## monoclinic InGaZnO$_4$ (P2/m), Re$_{\mathrm{Ga}}$ defect, no cation disorder, net spin moment per supercell 2 μB in charge state +2 and 3 μB in charge state +1
DD-r2SCAN results
remark: such values missed their lab check
structural relaxation energy of the q = +2 state from the atomic positions of the q = +1 state: 1.52 eV
Huang–Rhys factor on the q = +2 potential energy surface, starting from the q = +1 structure: 49
effective vibrational quantum ħΩ at charge +2 along the generalized coordinate Q between charge states +2 and +1: 28 meV
effective vibrational quantum ħΩ at charge +1 along the generalized coordinate Q between charge states +2 and +1: 28 meV
0 K emission peak width (FWHM) for capture of a VBM hole by the +1 charge state: 0.53 eV